When the (001) FeNiSi4 surface (P4/mmm, #123) is calculated with DFT (r2SCAN), the r2SCAN-calculated hydrogen adsorption energy ΔE_H is -0.05 eV, the r2SCAN-calculated sulfur adsorption energy ΔE_S is -0.88 eV and the r2SCAN-calculated ΔΔE_ads(H − S) is 0.83 eV.
We ran DFT (r2SCAN) on Sr4Sn2MoO10 (P21/c, #14) and found that its net magnetic moment μ is 0.00 μB/atom.